Simulation summary

Task: estimate the HSE06 on r2SCAN geometries result for an O atom (neighbours Zn at 1.93 Å (which has 4 O), In at 2.09 Å (5 O), In at 2.13 Å (4 O), Zn at 2.35 Å (5 O); 3.63 Å from the defect) at an O vacancy holding one H (charge 0; as H on metal; the missing O was bonded to 2 In and 1 Zn; nearest metals In at 2.3 Å, Zn at 2.5 Å, Zn at 2.6 Å, In at 2.7 Å and In at 2.8 Å) in amorphous In-Zn-O with In:Zn = 1:5 (remark: a learned potential made the glass; the structure isn't a minimum in HSE06; this form is never the stable one in HSE06).
Answer: s-like net spin within the atom's PAW radius 0.005 electrons and l = 1 projected spin population in the atom's PAW augmentation sphere 0.051 electrons

Q: What does PBE0-D3(BJ)//ωB97X-D3(BJ) give for neutral loss of AsH₃ on electron ionization of gaseous BH(AsH₃) (products: BH⁺ + AsH₃ + 2 e⁻) (remark: not checked against measurements; a ground state's spin is unsure; a species has a lower, rearranged form; the neutral has a lower form)?
A: The thermodynamic threshold (T = 0 K) is 10.36 eV.

Task: estimate the HSE06 on r2SCAN geometries result for Si (Fd-3m) with Al on 1.85% of the Si sites (9.2×10²⁰ cm⁻³) (periodic array of neutral dopants, at the undoped r2SCAN lattice, no spin-orbit coupling) (remark: not checked against measurements).
Answer: Fermi velocity relative to that of the undoped band, corrected for supercell zone folding 0.98, unfolded spectral weight at the Fermi level 84 %, Al contribution to the band at the Fermi level 5.5 % and percentage contribution of the replaced atom to the undoped band at the Fermi level 1.9 %

Task: estimate the rev-vdW-DF2//r2SCAN+rVV10 result for the reaction Al(hfac)2* + F* + Hhfac(g) → Al(hfac)3* + HF(g) at a top Al atom (originally bonded to 4 F and 2 O) on amorphous AlOF (in a rebuilt form of the surface, 1.39 nm² cell) (remark: not checked against measurements; a state may be metastable; crowded by its periodic images; one site of one small amorphous model).
Answer: reaction energy of the ligand uptake step 1.06 eV

Q: What does HSE06 + Boltzmann transport with a constant mean free path give for the Lu-Pd-Ga compound Lu₄PdGa₁₂ (Im3̄m) (r2SCAN structure) (remark: not checked against measurements)?
A: The three-axis-averaged transverse orbital Δρ/ρ(0) at Bℓ = 100 T nm (ℓ the mean free path) is 9.1 %, the three-axis-averaged transverse orbital Δρ/ρ(0) at Bℓ = 1000 T nm (ℓ the mean free path) is 250 %, the orbital contribution to the longitudinal magnetoresistance at Bλ = 100 T nm, averaged over x, y and z is 5.4 % and the orbital contribution to the longitudinal magnetoresistance at Bλ = 1000 T nm, averaged over x, y and z is 41 %.

Task: estimate the transition-state theory on rev-vdW-DF2//r2SCAN+rVV10 result for the reaction PhNMe2 → C8H10N* + H* (by C-H scission, on the surface's metal atoms; PhNMe2 = N,N-dimethylaniline) on clean TiN(100) (1.16 nm² cell, gas at 10 Pa) (remark: this method missed its lab check on sticking probabilities).
Answer: activation energy for reaction out of the adsorbed state from the Arrhenius equation at 250 °C 1.54 eV, log10 of the rate constant from the adsorbed state in s⁻¹ at 250 °C -2.3, lg(k_rev/s⁻¹), T = 250 °C 7.3 and base-10 logarithm of the reactive sticking coefficient, 250 °C -10.2

Task: estimate the HSE06 result for a monovacancy (V_Ge) in germanium (Ge) (at the measured lattice, charge -3, spin 1/2, about C1 symmetry, nucleus: Ge with 3 Ge at 2.49 to 2.54 Å, 3.19 Å from the atom with the most spin) (remark: probably depends on the cell's size; sensitive to the k-mesh; the isotropic part lacks core polarization).
Answer: ⁷³Ge principal hyperfine coupling constant of smallest magnitude -138 MHz, ⁷³Ge hyperfine principal value A_2 (ordered by magnitude) -139 MHz and germanium-73 hyperfine interaction along the principal axis of strongest coupling -153 MHz

Q: What does HSE06+rVV10 on r2SCAN+rVV10 geometries give for single Ag atom on freestanding pristine monolayer 1H-MoSe₂ (where it lands, in a periodic sheet of 81 atoms)?
A: The HOMO level, with the atom-side vacuum level as zero is -4.39 eV and the ε_LUMO relative to E_vac on the atom's side is -3.76 eV.